First-principles data

## NiAs₂, (001) thin film, about 9 Å thick, with cobalt in place of the outermost nickel
PBE results
work function: 4.47 eV

## TaWN₂(100) in Pmn2₁, #31, t_film = 7.6 Å
WC results
work function: 3.61 eV